## monocation [V(OH)2(H2O)4]⁺ in water solution, geometry: octahedral, multiplicity: 3
ωB97M-V/SMD//B3LYP-D4 with no outer waters results
intrinsic atomic orbital charge on V: 1.43 e
mean intrinsic atomic orbital charge per hydroxide ligand: -0.52 e
mean intrinsic atomic orbital charge per water ligand: 0.15 e
intrinsic atomic orbital charge on the most positive H: 0.439 e
spin population on V: 2.00

## wurtzite AlN with B on 25% of the cation sites, with the dopants filling adjacent basal planes in turn, stress-free, Al36B12N48 cell, single domain
r2SCAN+rVV10 results
clamped-ion piezoelectric constant e33: -0.51 C/m²
internal-strain part of the piezoelectric constant e33: 1.88 C/m²
clamped-ion elastic constant C33: 521 GPa

## YSi (Cmcm), interstitial C
r2SCAN + defect scattering theory results
remark: not checked against measurements
residual resistivity in the dilute limit (averaged over directions): 47.0 μΩ cm per at.%
residual resistivity in the dilute limit (along a): 76.6 μΩ cm per at.%
residual resistivity in the dilute limit (along b): 53.0 μΩ cm per at.%
residual resistivity in the dilute limit (along c): 11.5 μΩ cm per at.%

## the reaction Ti(CH3)2Cp2* → Ti(cyclo[CCHCHCHCH])(CH3)2(Cp)* + H* on Al-terminated Al3Ti(110)
optB88-vdW//rev-vdW-DF2 results
remark: this method puts whole depositions too far uphill
reaction energy (each species adsorbed separately): 0.03 eV

## gaseous Zr(OH)2, name: dihydroxozirconium
r2SCAN-D4//ωB97X-D3(BJ) results
remark: not checked against measurements; a ground state's spin is unsure; not a one-electron transition, so may not be a spectrum's first strong band
vertical ionization energy: 6.51 eV

## interstitial H near the a-Al2O3/a-InGaZn4O7 interface, site in a-InGaZn4O7 at 4.4 Å from interface no. 2, bound to 1 O in the +1 state and to 1 In plus 1 Zn in the -1 state, Fermi energy at the a-InGaZn4O7 valence band edge, vs. H2 molecules
HISS results
remark: one site in one model; its depth differs with its charge; not checked against measurements
formation energy (charge -1): 3.89 eV

## SiH2CH3* dissociation to SiHCH3* + H* at the (111) surface of copper
RPBE//rev-vdW-DF2 results
activation barrier from the adsorbed reactant: 0.34 eV

## pyridine adsorbed on Si(111), with one CH3 on each top Si atom, molecularly adsorbed at 0.87 per nm²
r2SCAN+rVV10 results
net Bader charge on the adsorbate: 0.01 e
vacuum level shift on adsorption: -0.12 eV

## uncovered (110) face of tungsten, surface W atom (bonded to 10 W, and to Si of the adsorbate; 0.1 Å above the adsorbate-free surface's top heavy atom) beside reacted SiH2Cl2 (split into SiH2 (on W) and 2 × Cl (on W)), adsorption density 0.88 nm⁻²
r2SCAN on r2SCAN+rVV10 geometries results
remark: other products may be lower
Bader charge of W (ground state): 0.09 e
Bader charge of W (with the core hole, counting its charge): -0.53 e

## process e⁻ + Co(O2CH)2 → Co(O2CH) + O2CH⁻ (dissociative attachment, gas phase)
ωB97M-V//ωB97X-D3(BJ) results
remark: not checked against measurements
thermochemical threshold energy at 0 K: 1.35 eV

## NH2/NH-terminated β-Si3N4(0001) (6.0 NH2 nm⁻², 6.0 NH nm⁻²), band of the symmetric Mo-Cl stretch of Cl bonded to Mo (one mode per cell) at the reacting site after the step N-H* + MoCl5 → N-MoCl4* + HCl, 1.5 nm² surface cell
PBEsol results
remark: the product may have lower forms
mean length of the stretching bonds: 2.336 Å

## the gas-phase reaction Sn(OMe)4 + NH3 → Sn(NH2)(OMe)3 + MeOH
ωB97M-V//PBE0-D3(BJ) results
remark: not checked against measurements
reaction enthalpy at 298 K: 13.7 kJ/mol
Gibbs energy of reaction at 298 K and 1 bar: 6 kJ/mol
Gibbs energy of reaction at 500 K and 1 bar: -1 kJ/mol
Gibbs energy of reaction at 700 K and 1 bar: -8 kJ/mol